DFT results

a regular Si-O bond near the interface of SiO₂-covered GaN(11̄00) (1.3 Å into the amorphous SiO2 from interface 1, total charge 0, reaction: Si-O + H2O → Si-OH + H-O) was studied in RPBE + transition-state theory with a kT/h prefactor (remark: one path at one site in one model; the bonds that change differ from those named; may include a change elsewhere in the stack; not checked against measurements), where its log₁₀ of the forward reaction rate (s⁻¹) including zero-point energy at 125 °C equals -13.1, its log₁₀ of the forward reaction rate (s⁻¹) including zero-point energy at 400 °C equals -2.2, its log10 of the reverse-reaction rate per second with zero-point vibrational energy correction, 125 °C equals -11.5 and its log10 of the reverse-reaction rate per second with zero-point vibrational energy correction, 400 °C equals -1.3. Within HSE06 + transition-state theory with a kT/h prefactor, near-interface Si dangling bond (back bonds: 2 Si, 1 O) in Al₂O₃ on Si(001) (0.6 Å into the Si from interface 2, the lower (001) face of Si against Al2O3, total charge 0, reaction: Si-H + H′2 → Si-H′ + HH′) (remark: one path at one site in one model; this method missed its lab check) is found to have a log₁₀ of the forward reaction rate (s⁻¹) including zero-point energy at 125 °C of -12.2, a log₁₀ of the forward reaction rate (s⁻¹) including zero-point energy at 400 °C of -1.7, a log10 of the reverse-reaction rate per second with zero-point vibrational energy correction, 125 °C of -12.3 and a log10 of the reverse-reaction rate per second with zero-point vibrational energy correction, 400 °C of -1.8. Within HISS + transition-state theory with a kT/h prefactor, an intact Ga–O bond near the interface of amorphous SiO₂ on a β-Ga₂O₃(2̄01) substrate (0.0 Å into the β-Ga2O3 from interface 1, total charge 0, reaction: Ga-O + H2O → Ga-OH + H-O) (remark: one path at one site in one model; the bonds that change differ from those named; not checked against measurements) is found to have a log₁₀ of the forward reaction rate (s⁻¹) including zero-point energy at 125 °C of 10.5, a log₁₀ of the forward reaction rate (s⁻¹) including zero-point energy at 400 °C of 11.7, a log10 of the reverse-reaction rate per second with zero-point vibrational energy correction, 125 °C of 2.6 and a log10 of the reverse-reaction rate per second with zero-point vibrational energy correction, 400 °C of 7.0. an O vacancy near the interface of amorphous Al2O3 on amorphous SiO2 (6.1 Å into the amorphous SiO2 from interface 1, total charge +1, reaction: among the atoms of Si-H-Si, a step that breaks Si-H and forms O-H) was studied in HSE06 + transition-state theory with a kT/h prefactor (remark: one path at one site in one model; a more direct path may be much lower; may include a change elsewhere in the stack; more than one step, with one saddle converged; not checked against measurements), where its log₁₀ of the forward reaction rate (s⁻¹) including zero-point energy at 125 °C equals -27.3, its log₁₀ of the forward reaction rate (s⁻¹) including zero-point energy at 400 °C equals -10.6, its log10 of the reverse-reaction rate per second with zero-point vibrational energy correction, 125 °C equals 0.9 and its log10 of the reverse-reaction rate per second with zero-point vibrational energy correction, 400 °C equals 6.1. a regular Al-O bond near the interface of SiO2 on the polar faces of Al0.25Ga0.75N (0.1 Å into the amorphous SiO2 from interface 1, the metal face, (0001), of Al0.25Ga0.75N against SiO2, total charge 0, reaction: Al-O + H2O → Al-OH + H-O) was studied in HSE06 + transition-state theory with a kT/h prefactor (remark: one path at one site in one model; may include a change elsewhere in the stack; not checked against measurements), where its log₁₀ of the forward reaction rate (s⁻¹) including zero-point energy at 125 °C equals -16.5 and its log₁₀ of the forward reaction rate (s⁻¹) including zero-point energy at 400 °C equals -4.3. Within r2SCAN+rVV10 + transition-state theory with a kT/h prefactor, a regular Hf-O bond near the interface of HfO₂-covered Si(001) (1.7 Å into the amorphous HfO2 from interface 1, the upper (001) face of Si against HfO2, total charge 0, reaction: among the atoms of Hf-O + H2O, a step that breaks Si-O, Hf-O and O-H and forms Si-O, Si-O and O-H) (remark: one path at one site in one model; a more direct path may be much lower; more than one step, with one saddle converged; not checked against measurements) is found to have a log₁₀ of the forward reaction rate (s⁻¹) including zero-point energy at 125 °C of -5.8 and a log₁₀ of the forward reaction rate (s⁻¹) including zero-point energy at 400 °C of 2.1. near-interface Ge dangling bond (back bonds: 2 Ge, 1 O) in GeO₂ on Ge(001) (0.9 Å into the Ge from interface 1, total charge -1, reaction: Ge-H → H in one of that atom's back bonds) was studied in r2SCAN + transition-state theory with a kT/h prefactor (remark: one path at one site in one model; a carrier stays in the bands, so the reacting atoms have another charge; not checked against measurements), where its log₁₀ of the forward reaction rate (s⁻¹) including zero-point energy at 125 °C equals -3.1, its log₁₀ of the forward reaction rate (s⁻¹) including zero-point energy at 400 °C equals 3.7, its log10 of the reverse-reaction rate per second with zero-point vibrational energy correction, 125 °C equals 5.8 and its log10 of the reverse-reaction rate per second with zero-point vibrational energy correction, 400 °C equals 8.9. AsGaIn≡As• near Al₂O₃ on As-terminated In₀.₅Ga₀.₅As(001) (1.3 Å into the In0.5Ga0.5As from interface 1, the upper As-terminated (001) face of In0.5Ga0.5As against Al2O3, total charge 0, reaction: As-H + NH3 → As-NH2 + H2) was studied in r2SCAN + transition-state theory with a kT/h prefactor (remark: one path at one site in one model; may include a change elsewhere in the stack; not checked against measurements), where its log₁₀ of the forward reaction rate (s⁻¹) including zero-point energy at 125 °C equals -12.7, its log₁₀ of the forward reaction rate (s⁻¹) including zero-point energy at 400 °C equals -2.0, its log10 of the reverse-reaction rate per second with zero-point vibrational energy correction, 125 °C equals -0.9 and its log10 of the reverse-reaction rate per second with zero-point vibrational energy correction, 400 °C equals 5.0. an ordinary Si-O bond near the interface of Si₄O₅N₂ with Si(001) (1.4 Å into the amorphous Si4O5N2 from interface 1, total charge 0, reaction: among the atoms of Si-O + H2O, a step that breaks O-H and forms Si-O and O-H) was studied in HISS + transition-state theory with a kT/h prefactor (remark: one path at one site in one model; a more direct path may be much lower; an end point may not be fully relaxed; not checked against measurements), where its log₁₀ of the forward reaction rate (s⁻¹) including zero-point energy at 125 °C equals -11.1, its log₁₀ of the forward reaction rate (s⁻¹) including zero-point energy at 400 °C equals -1.1, its log10 of the reverse-reaction rate per second with zero-point vibrational energy correction, 125 °C equals -0.7 and its log10 of the reverse-reaction rate per second with zero-point vibrational energy correction, 400 °C equals 5.1. Within r2SCAN + transition-state theory with a kT/h prefactor, an N dangling bond (backed by three Al) near the interface of Al₂O₃ on Al₀.₂₅Ga₀.₇₅N(0001) (1.1 Å into the Al0.25Ga0.75N from interface 2, the N face, (000-1), of Al0.25Ga0.75N against Al2O3, total charge 0, reaction: N-H → bare N + H on a nearby anion) (remark: one path at one site in one model; not checked against measurements) is found to have a log₁₀ of the forward reaction rate (s⁻¹) including zero-point energy at 125 °C of -5.2, a log₁₀ of the forward reaction rate (s⁻¹) including zero-point energy at 400 °C of 2.4, a log10 of the reverse-reaction rate per second with zero-point vibrational energy correction, 125 °C of 10.4 and a log10 of the reverse-reaction rate per second with zero-point vibrational energy correction, 400 °C of 11.7. Within HSE06+D3(BJ) + transition-state theory with a kT/h prefactor, an O vacancy near the interface of amorphous Al2O3 on SnO(001) (2.7 Å into the amorphous Al2O3 from interface 1, total charge 0, reaction: the O vacancy + H2 → 2 H on its cations) (remark: one path at one site in one model; not checked against measurements) is found to have a log₁₀ of the forward reaction rate (s⁻¹) including zero-point energy at 125 °C of 6.5 and a log₁₀ of the forward reaction rate (s⁻¹) including zero-point energy at 400 °C of 9.4. a Si dangling bond (backed by one Ge, one O and one Si) near the interface of HfO2/SiO2 on Si0.5Ge0.5(001) strained to Si (0.7 Å into the Si0.5Ge0.5 from interface 1, the upper (001) face of Si0.5Ge0.5 against SiO2, total charge 0, reaction: Si-H → bare Si + H in a nearby bond) was studied in HSE06 + transition-state theory with a kT/h prefactor (remark: one path at one site in one model; this method missed its lab check), where its log₁₀ of the forward reaction rate (s⁻¹) including zero-point energy at 125 °C equals -26.1, its log₁₀ of the forward reaction rate (s⁻¹) including zero-point energy at 400 °C equals -9.9, its log10 of the reverse-reaction rate per second with zero-point vibrational energy correction, 125 °C equals 2.9 and its log10 of the reverse-reaction rate per second with zero-point vibrational energy correction, 400 °C equals 7.2. O vacancy near the amorphous HfO₂/amorphous SiO₂ interface (model 2) (5.3 Å into the amorphous SiO2 from interface 1, total charge 0, reaction: Si-Si + H2 → Si-H + H-Si) was studied in r2SCAN+rVV10 + transition-state theory with a kT/h prefactor (remark: one path at one site in one model; not checked against measurements), where its log₁₀ of the forward reaction rate (s⁻¹) including zero-point energy at 125 °C equals -10.4, its log₁₀ of the forward reaction rate (s⁻¹) including zero-point energy at 400 °C equals -0.7, its log10 of the reverse-reaction rate per second with zero-point vibrational energy correction, 125 °C equals -23.2 and its log10 of the reverse-reaction rate per second with zero-point vibrational energy correction, 400 °C equals -8.2. a Ge-centred dangling bond with Si₂Ge back-bonds near the SiO₂/Si₀.₅Ge₀.₅(001) interface with Si₀.₅Ge₀.₅ at its own relaxed lattice constant (0.9 Å into the Si0.5Ge0.5 from interface 1, total charge 0, reaction: Ge-H + H′2 → Ge-H′ + HH′) was studied in RPBE + transition-state theory with a kT/h prefactor (remark: one path at one site in one model; HSE06 and r2SCAN have different tops; the same calculation in HSE06 missed its lab check), where its log₁₀ of the forward reaction rate (s⁻¹) including zero-point energy at 125 °C equals -28.4, its log₁₀ of the forward reaction rate (s⁻¹) including zero-point energy at 400 °C equals -11.3, its log10 of the reverse-reaction rate per second with zero-point vibrational energy correction, 125 °C equals -28.4 and its log10 of the reverse-reaction rate per second with zero-point vibrational energy correction, 400 °C equals -11.3. Within r2SCAN + transition-state theory with a kT/h prefactor, a Ge-centred dangling bond with Si₂Ge back-bonds near the SiO₂/Si₀.₂₅Ge₀.₇₅(001) interface with Si₀.₂₅Ge₀.₇₅ at its own relaxed lattice constant (0.9 Å into the Si0.25Ge0.75 from interface 1, total charge 0, reaction: Ge-H + H2O → Ge-OH + H2) (remark: one path at one site in one model; an end point may not be fully relaxed; the reactants have a lower arrangement; not checked against measurements) is found to have a log₁₀ of the forward reaction rate (s⁻¹) including zero-point energy at 125 °C of -9.1 and a log₁₀ of the forward reaction rate (s⁻¹) including zero-point energy at 400 °C of 0.1. an N dangling bond (backed by two Ga and one Al) near the interface of Si3N4 on the polar faces of Al0.25Ga0.75N (1.0 Å into the Al0.25Ga0.75N from interface 2, the N face, (000-1), of Al0.25Ga0.75N against Si3N4, total charge 0, reaction: N-H → bare N + H on a nearby anion) was studied in HISS + transition-state theory with a kT/h prefactor (remark: one path at one site in one model; the bonds that change differ from those named; not checked against measurements), where its log₁₀ of the forward reaction rate (s⁻¹) including zero-point energy at 125 °C equals 3.8, its log₁₀ of the forward reaction rate (s⁻¹) including zero-point energy at 400 °C equals 7.7, its log10 of the reverse-reaction rate per second with zero-point vibrational energy correction, 125 °C equals -1.0 and its log10 of the reverse-reaction rate per second with zero-point vibrational energy correction, 400 °C equals 4.9. Within HISS + transition-state theory with a kT/h prefactor, an N vacancy near the interface of pseudomorphic Al0.25Ga0.75N on GaN(0001) (0.9 Å into the GaN from interface 2, the N face, (000-1), of GaN against Al0.25Ga0.75N, total charge +2, reaction: H in the N vacancy → the vacancy + H on a nearby anion) (remark: one path at one site in one model; not checked against measurements) is found to have a log₁₀ of the forward reaction rate (s⁻¹) including zero-point energy at 125 °C of -19.8, a log₁₀ of the forward reaction rate (s⁻¹) including zero-point energy at 400 °C of -6.2, a log10 of the reverse-reaction rate per second with zero-point vibrational energy correction, 125 °C of 2.2 and a log10 of the reverse-reaction rate per second with zero-point vibrational energy correction, 400 °C of 6.8. Si3≡C• adatom over a second-layer C near the polar-face nitrided SiO₂/4H-SiC interface (0.5 Å into the amorphous SiO2 from interface 1, the Si face, (0001), of 4H-SiC against nitrided SiO2, total charge +1, reaction: C-H → bare C + H in a nearby bond) was studied in r2SCAN + transition-state theory with a kT/h prefactor (remark: one path at one site in one model; a route with other bond changes is lower; the bonds that change differ from those named; an end point may not be fully relaxed; more than one step, with one saddle converged; the same calculation in HSE06 missed its lab check), where its log₁₀ of the forward reaction rate (s⁻¹) including zero-point energy at 125 °C equals -17.1 and its log₁₀ of the forward reaction rate (s⁻¹) including zero-point energy at 400 °C equals -4.6. Within RPBE + transition-state theory with a kT/h prefactor, a regular Si-N bond near the interface of nitrided SiO2 on Si(001) (1.5 Å into the amorphous SiO2 from interface 1, total charge 0, reaction: Si-N + NH3 → Si-NH2 + H-N) (remark: one path at one site in one model; the bonds that change differ from those named; not checked against measurements) is found to have a log₁₀ of the forward reaction rate (s⁻¹) including zero-point energy at 125 °C of 3.5, a log₁₀ of the forward reaction rate (s⁻¹) including zero-point energy at 400 °C of 7.6, a log10 of the reverse-reaction rate per second with zero-point vibrational energy correction, 125 °C of 8.4 and a log10 of the reverse-reaction rate per second with zero-point vibrational energy correction, 400 °C of 10.5. a onefold-coordinated O atom bonded to a single Al near the interface of amorphous Al₂O₃ on monolayer WSe₂ (1.1 Å into the amorphous Al2O3 from interface 2, total charge 0, reaction: O-H + H′2 → O-H′ + HH′) was studied in HISS + transition-state theory with a kT/h prefactor (remark: one path at one site in one model; not checked against measurements), where its log₁₀ of the forward reaction rate (s⁻¹) including zero-point energy at 125 °C equals -11.1, its log₁₀ of the forward reaction rate (s⁻¹) including zero-point energy at 400 °C equals -1.1, its log10 of the reverse-reaction rate per second with zero-point vibrational energy correction, 125 °C equals -11.1 and its log10 of the reverse-reaction rate per second with zero-point vibrational energy correction, 400 °C equals -1.1. Within r2SCAN + transition-state theory with a kT/h prefactor, a near-interface oxygen vacancy in the a-Al₂O₃/ZnO(112̄0) stack (1.7 Å into the amorphous Al2O3 from interface 1, total charge +2, reaction: H in the O vacancy + H on a nearby anion → the vacancy + H2) (remark: one path at one site in one model; not checked against measurements) is found to have a log₁₀ of the forward reaction rate (s⁻¹) including zero-point energy at 125 °C of 10.5, a log₁₀ of the forward reaction rate (s⁻¹) including zero-point energy at 400 °C of 11.7, a log10 of the reverse-reaction rate per second with zero-point vibrational energy correction, 125 °C of 7.9 and a log10 of the reverse-reaction rate per second with zero-point vibrational energy correction, 400 °C of 10.2. an O vacancy near the interface of amorphous SiO₂ on single-layer MoS₂ (2.5 Å into the amorphous SiO2 from interface 1, total charge 0, reaction: Si-Si + HCl → Si-Cl + H-Si) was studied in RPBE + transition-state theory with a kT/h prefactor (remark: one path at one site in one model; not checked against measurements), where its log₁₀ of the forward reaction rate (s⁻¹) including zero-point energy at 125 °C equals -0.1, its log₁₀ of the forward reaction rate (s⁻¹) including zero-point energy at 400 °C equals 5.4, its log10 of the reverse-reaction rate per second with zero-point vibrational energy correction, 125 °C equals -20.3 and its log10 of the reverse-reaction rate per second with zero-point vibrational energy correction, 400 °C equals -6.5. a Si dangling bond (three O back-bonds) near the interface of nitrided SiO₂ on Si₀.₇₅Ge₀.₂₅(110), the Si₀.₇₅Ge₀.₂₅ being strained to Si (6.1 Å into the amorphous SiO2 from interface 1, total charge 0, reaction: Si• + HF → Si-F + H) was studied in HSE06 + transition-state theory with a kT/h prefactor (remark: one path at one site in one model; the released atom ends up bonded, not free; the reactants have a lower arrangement; not checked against measurements), where its log₁₀ of the forward reaction rate (s⁻¹) including zero-point energy at 125 °C equals 3.0 and its log₁₀ of the forward reaction rate (s⁻¹) including zero-point energy at 400 °C equals 7.3. Within r2SCAN + transition-state theory with a kT/h prefactor, an N vacancy near the interface of HfO2 on GaN(0001) (1.5 Å into the GaN from interface 1, the Ga face, (0001), of GaN against HfO2, total charge +2, reaction: H in the N vacancy → the vacancy + H on a nearby anion) (remark: one path at one site in one model; an end point may not be fully relaxed; the reactants have a lower arrangement; not checked against measurements) is found to have a log₁₀ of the forward reaction rate (s⁻¹) including zero-point energy at 125 °C of -10.7 and a log₁₀ of the forward reaction rate (s⁻¹) including zero-point energy at 400 °C of -0.8.